With HSE06 (VASP, on relaxed structures, arrangements: 3, mesh: 1, repeats: 2x1x1), we obtain for B hopping along Si³⁺-NH(for O)-Si⁴⁺ at a Si(110)/SiO2 interface, model E (across 2: Si-O-Si 121°) with charge +1 an energy change in the hop of -0.200 eV.

Calculations on gallium replacing silicon at site 4 (surrounded by 2 Co and 3 Si) in atomic plane 2 of sample 1 of an amorphous Co<sub>0.50</sub>Si<sub>0.50</sub> contact on silicon with HSE06 (our DFT code, unrelaxed, k points: 2, spin: True) yield a segregation energy from the bulk of -0.77 eV and a shift of the electron barrier of 0.100 eV.

Calculations on a Σ9(114) molybdenum grain boundary with sulfur in interstice 1 and with carbon both in interstice 3 and substituted at the tight site with LDA (SIESTA, on a learned potential's structure, single-ζ) yield a specific resistance of 2.162 fΩ m².

With HSE06 + spin-orbit coupling, we obtain for B substituting for Si in plane 4 (site 2, 4 Si neighbors) at the a-Ti<sub>0.50</sub>Si<sub>0.50</sub>/Si interface, sample 26 a segregation energy from the bulk of -1.02 eV and a shift of the electron barrier of 0.632 eV.

Calculations on As substituting for Si in plane 4 (site 4, 4 Si neighbors) at the a-Ti<sub>0.50</sub>Si<sub>0.50</sub>/Si interface, sample 26 with HSE06 + spin-orbit coupling yield a segregation energy from the bulk of -0.3 eV and a shift of the electron barrier of -0.485 eV.

With r²SCAN (our DFT code, on a learned potential's structure, mesh ang: 49), we obtain for the Cu Σ9(114) grain boundary (structure 2) a boundary energy of 0.782 J/m².

With r²SCAN, we obtain for P for Si in plane 3 (site 1, with 2 Ge and 2 Si as neighbours) at a contact of amorphous Ti0.50(Si,Ge)0.50 on Si0.5Ge0.5, sample 12 a volume added by the dopant of -0.289 Å³, an energy left once the dopant is taken out of 0.00057 eV and a volume change left once the dopant is taken out, in size of 0.090 Å³.

With HSE06 (VASP, on relaxed structures), we obtain for S hopping along Si¹⁺-O-Si³⁺ at a Si(110)/SiO2 interface, model A (across 14: Si-O-Si 143°) a migration barrier of 1.05 eV.

With r²SCAN (VASP, free layers: 2, k points: 12, layers: 4, spin orbit: False), we obtain for O<sub>ads</sub> on W(110) covered with one monolayer of Al a O adsorption energy at 1/4 ML of -4.76 eV and a O adsorption energy from 1/4 to 1/2 ML of -4.40 eV.

With r²SCAN (VASP, unrelaxed), we obtain for selenium replacing silicon at site 2 (surrounded by 2 Ti and 3 Si) in atomic plane 1 of sample 13 of an amorphous Ti<sub>0.50</sub>Si<sub>0.50</sub> contact on silicon a segregation energy from the bulk of -1.51 eV and a shift of the electron barrier of -0.215 eV.

Calculations on a Σ3(111) grain boundary in Mo with LDA (CP2K, on a learned potential's structure, mesh ang: 28, transmission mesh ang: 130) yield a specific resistance of 0.776 fΩ m².

With LDA (VASP, on a learned potential's structure, mesh ang: 32), we obtain for a 3-fold supercell of the Σ5(310) grain boundary in molybdenum with sulfur replacing the host atom at the large-volume site a segregation energy per defect of -1.37 eV and a boundary energy of 1.34 J/m².

With r²SCAN (our DFT code, on a learned potential's structure, mesh ang: 32), we obtain for a (11-24) grain boundary in Ru, second form, with its roomy atom taken out and its tight atom taken out a segregation energy per defect of -1.42 eV and a boundary energy of 3.552 J/m².

Calculations on the In dopant occupying void site 1, surrounded by 2 Ti and 8 Si atoms, in the film of amorphous-Ti<sub>0.50</sub>Si<sub>0.50</sub>-on-Si contact sample 1 with HSE06 + spin-orbit coupling yield a segregation energy from the bulk of -1.43 eV and a shift of the electron barrier of 0.103 eV.

With r²SCAN, we obtain for antimony replacing silicon at site 1 (surrounded by 3 Ge and 1 Si) in atomic layer 3 of sample 7 of an amorphous Ti<sub>0.50</sub>(Si,Ge)0.50 contact on Si<sub>0.5</sub>Ge<sub>0.5</sub> a volume added by the dopant of 8.99 Å³, an energy left once the dopant is taken out of 0.00049 eV and a volume change left once the dopant is taken out, in size of 0.052 Å³.

Calculations on the Cu Σ5(310) grain boundary with C at interstitial site 2 with r²SCAN yield a segregation energy per defect of -0.69 eV and an excess volume of 0.431 Å.